Computed values

Crystal; Case; Method; Remark; Result
Sb2Te2Se/HfSe2 bilayer; -; r²SCAN+rVV10 with HSE06 band edges; this method failed a lab check: barrier for holes; band offset VBM(HfSe2) − VBM(Sb2Te2Se) -0.594 eV
orthorhombic YCuS2(101)/tetragonal SnO(001) junction; -; r²SCAN+rVV10 with HSE06 band edges; -; "band offset VBM(YCuS2) − VBM(SnO) -1.26 eV; band offset CBM(YCuS2) − CBM(SnO) 1.14 eV"
film of NiAl(110) on ZrO2(001) (baddeleyite type); -; r²SCAN+rVV10; this method failed a lab check: a work of adhesion's change between two substrates; "interfacial cleavage energy 1.26 J m-2; W_adh (upper limit 2 × metal surface energy) 1.26 J m-2; Young contact angle θY 112 °"
Fd-3m YNi2(100) on I-42m Zr3GeO8(001); -; r²SCAN+rVV10 with HSE06 band edges; this method failed a lab check: a barrier's change between two metals on one substrate; "n-type SBH 1.82 eV; p-type SBH 3.90 eV"
Pmmn Cu3Sn(001) on Cmcm ZrSi2(021); -; r²SCAN+rVV10; -; "work of separation (WoS) 1.92 J m-2; closest atomic contact across the interface 2.37 Å; Φ(Cu3Sn) − Φ(ZrSi2) -0.26 eV"
Ag3Sb/CdS(0001) Schottky contact; -; r2SCAN meta-GGA; -; interface energy E_int 0.49 J m-2
hexagonal V2AlC(10-10)/cubic ScPdSb(110) Schottky contact; -; r²SCAN+rVV10 with HSE06 band edges; this method failed a lab check: a barrier's change between two metals on one substrate; "n-type SBH 0.50 eV; p-type SBH -0.10 eV"
crystalline Cr/Al2O3 interface, interfacial oxygen 7 nm⁻²; -; r2SCAN meta-GGA; a learned potential made the glass; "vacuum work function of the separated metal slab 5.395 eV; unrelaxed Wad 1.090 J m-2"
film of Ru(0001) on rock salt-structured LiF(001); -; r²SCAN+rVV10; this method failed a lab check: a work of adhesion's change between two substrates; "interfacial cleavage energy 0.41 J m-2; W_adh (upper limit 2 × metal surface energy) 0.41 J m-2; Young contact angle θY 151 °"
P63mc CuI(11-20) on P-421m AgYTe2(001); -; r²SCAN+rVV10 with HSE06 band edges; -; "band offset VBM(CuI) − VBM(AgYTe2) -0.36 eV; band offset CBM(CuI) − CBM(AgYTe2) 0.80 eV"
YSi/Si(111) Schottky contact, with interfacial In; -; r²SCAN with HSE06 band edges; this method failed its lab check; "n-type SBH 0.53 eV; p-type SBH 0.59 eV"
orthorhombic ZrSi(010)/cubic SrTiO3(100) Schottky contact; -; r²SCAN+rVV10 with HSE06 band edges; this method failed a lab check: a barrier's change between two metals on one substrate; "n-type SBH 0.33 eV; p-type SBH 3.01 eV"
MgAg/GaN(0001) Schottky contact; -; r²SCAN with HSE06 band edges; this method failed its lab check; "n-type SBH 1.37 eV; p-type SBH 1.78 eV"
film of Ir(111) on Ti-ended 211 MAX-structured Ti2AlN(0001); -; r²SCAN+rVV10; this method failed its lab check; "interfacial cleavage energy 6.50 J m-2; W_adh (upper limit 2 × metal surface energy) 5.81 J m-2; Young contact angle θY 0 °"
film of Cr(110) on Fe2P-structured Pd2Si(10−11); -; r²SCAN+rVV10; -; "interfacial cleavage energy 3.29 J m-2; W_adh (upper limit 2 × metal surface energy) 3.29 J m-2; Young contact angle θY 87 °; metal–substrate distance 2.01 Å"
TaN(10-11) (P-62m)/rhombohedral HgIn(01-12) interface; -; r²SCAN+rVV10; -; "work of separation (WoS) 1.71 J m-2; closest atomic contact across the interface 2.28 Å; Φ(TaN) − Φ(HgIn) -0.01 eV"
film of Cu(001) on litharge-structured SnO(001); -; r²SCAN+rVV10; -; metal–substrate distance 2.18 Å
orthorhombic NiSi(001)/rhombohedral RhF3(01-12) interface; -; r²SCAN+rVV10; this method failed a lab check: work of separation; work of separation (WoS) 2.31 J m-2
Cmc21 Ge2ON2(110) on P-3m1 La2O3(01-11); -; r²SCAN+rVV10; -; "work of separation (WoS) 1.87 J m-2; closest atomic contact across the interface 1.79 Å; interfacial dipole energy 2.06 eV"
Ta(110) on LiAlO2(100) (γ-LiAlO2 structure); -; r²SCAN+rVV10; -; metal–substrate distance 2.18 Å
CoSi2(001)/Si(001) interface with 1/2 ML of Co and C substituted for Si; 1.69×10¹⁴ per cm²; r2SCAN meta-GGA; "another sort of site lies lower; a lone dopant may differ; an idealized interface; this method failed its lab check"; "barrier height for electrons (ΦB,n) 0.59 eV; φB,p 0.19 eV"
R3m NiS(11-20) on Pmmn Cu3Sn(001); -; r²SCAN+rVV10; -; "work of separation (WoS) 1.42 J m-2; closest atomic contact across the interface 2.22 Å; Φ(NiS) − Φ(Cu3Sn) 1.19 eV"
Fd-3m ZnFe2O4(100) on Cmcm Sr3Sn2O7(100); -; r²SCAN+rVV10; -; "work of separation (WoS) 1.93 J m-2; closest atomic contact across the interface 1.80 Å; interfacial dipole energy 2.52 eV"
tetragonal Sn(100)/rhombohedral YOF(0001) Schottky contact; -; r²SCAN+rVV10 with HSE06 band edges; this method failed a lab check: a barrier's change between two metals on one substrate; "n-type SBH 3.11 eV; p-type SBH 3.55 eV"